Ti2NiPd [Pmm2]; DFT (r2SCAN) (remark: the magnetic order is undecided); magnetic moment per atom: 0.00 μB/atom
AgVO2(NO3) [P21/m]; r2SCAN+U+rVV10 (remark: the magnetic order is undecided); magnetic moment per atom: 0.12 μB/atom
Li2SrCr2Se5 [P3m1]; DFT (r2SCAN) (remark: the magnetic order is undecided); magnetic moment per atom: 0.60 μB/atom
Ti8Si [Cmmm]; DFT (r2SCAN) (remark: the magnetic order is undecided); magnetic moment per atom: 0.03 μB/atom
La4BeAl2SiO12 [I4/mmm]; hybrid DFT (HSE06); magnetic moment per atom: 0.00 μB/atom
Bi2RuO7 [P-1]; r2SCAN+rVV10; magnetic moment per atom: 0.00 μB/atom
Co2HfSnO6 [Ibca]; r2SCAN+U+rVV10; magnetic moment per atom: 0.00 μB/atom
TeO3 [R-3c]; SCAN; magnetic moment per atom: 0.00 μB/atom
AuGaSiO5 [Pmma]; DFT (r2SCAN); magnetic moment per atom: 0.00 μB/atom
InSbO4 [P21/c]; r2SCAN+rVV10; magnetic moment per atom: 0.00 μB/atom
Cu2CdGeTe3Se [Cm]; HSE06+D3; magnetic moment per atom: 0.00 μB/atom
SrScCoRuAg [P21/m]; DFT (r2SCAN) (remark: the magnetic order is undecided); magnetic moment per atom: 0.30 μB/atom
Ca3MgFe4(CO3)10 [P1]; r2SCAN+U; magnetic moment per atom: 0.00 μB/atom
Ga(CO3)F [I4/m]; r2SCAN+rVV10; magnetic moment per atom: 0.00 μB/atom
CaBi2SiO6 [P212121]; r2SCAN+rVV10; magnetic moment per atom: 0.00 μB/atom
MgFe3Al2 [P-3m1]; DFT (r2SCAN); magnetic moment per atom: 1.20 μB/atom
NaAl5P4Te2 [I-4m2]; DFT (r2SCAN); magnetic moment per atom: 0.00 μB/atom
Mn3Co2Ge5 [P21/m]; DFT (r2SCAN) (remark: the magnetic order is undecided); magnetic moment per atom: 0.91 μB/atom
Ni3Fe6TeO15 [R32]; r2SCAN+U; magnetic moment per atom: 0.00 μB/atom
CaZrSe3 [P6/mmm]; DFT (r2SCAN); magnetic moment per atom: 0.00 μB/atom
Na5ReO6 [C2/m]; r2SCANh; magnetic moment per atom: 0.00 μB/atom
Y2Zn2Se5 [I-4m2]; r2SCAN+rVV10; magnetic moment per atom: 0.00 μB/atom
MnFeSc2O6 [P321]; r2SCAN+U (remark: the magnetic order is undecided); magnetic moment per atom: 0.30 μB/atom
LiYMo3O8 [P3m1]; r2SCAN+rVV10; magnetic moment per atom: 0.00 μB/atom
SrSn6 [R-3m]; r2SCAN+rVV10; magnetic moment per atom: 0.00 μB/atom
TiNbFe4Sn2 [P4/mmm]; DFT-PBEsol; magnetic moment per atom: 0.00 μB/atom
Co2MnO5(OH) [Cm]; DFT (r2SCAN) (remark: the magnetic order is undecided); magnetic moment per atom: 0.20 μB/atom
BiInO3 [R3c]; DFT (r2SCAN); magnetic moment per atom: 0.00 μB/atom
Zn3CoTaN4 [P21/c]; DFT (r2SCAN); magnetic moment per atom: 0.00 μB/atom
LiCo2Al [I4/mmm]; DFT (r2SCAN); magnetic moment per atom: 0.63 μB/atom
CuMgGe3N5 [P2221]; DFT (r2SCAN); magnetic moment per atom: 0.00 μB/atom
BiRuO4 [Pbcn]; DFT (r2SCAN); magnetic moment per atom: 0.00 μB/atom